At the r2SCAN level, monoclinic Y4SnSeS2 (P2/m) shows a nearest neighbours (Y–S) of 2.81 Å, a nearest neighbours (Y–Se) of 2.94 Å and a nearest neighbours (Y–Sn) of 2.96 Å.
According to r2SCAN, hexagonal Ta4GaC3 (P6_3/mmc) has a mean interband ε2 from 800 to 2500 nm of 21.
At the r2SCAN level, orthorhombic Sc2Pd3Ga5 (Cmc2_1) shows a states at the Fermi level of 0.36 per eV per atom.
According to r2SCAN, hexagonal LiLa3GeS7 (P6_3) has a hole mass (in the ab plane) of 2.0 m_e and a hole mass (along c) of 0.38 m_e.
According to r2SCAN+rVV10, CaGaBi2 (P4/mmm) has a theoretical band gap of 0.0 eV.
According to r2SCAN+U, triclinic Sr4CoMn2O9 (P1) has a theoretical band gap of 2.5 eV.
At the r2SCAN+rVV10 level, Cs2KUTe4 (P2/m) shows a band centre from the valence band top (filled shells, U 5f) of -0.86 eV, an electrons per atom (filled shells, Te 5s) of 1.7, a band centre from the valence band top (filled shells, Te 5s) of -9.97 eV, an electrons per atom (filled shells, Te 5p) of 4.7 and a band centre from the valence band top (filled shells, Te 5p) of -1.39 eV.
At the r2SCAN level, trigonal ordered Ta0.25Nb0.75V2 (P3m1) shows a unscreened plasma energy of free electrons of 2.60 eV, a least unscreened plasma energy over polarisations of 2.37 eV, a lowest plasmon of 10.09 eV, a sunlight absorbed by an opaque piece of 37 %, a daylight through a 10 nm film of 11 % and a width of hyperbolic range of 0.00 eV.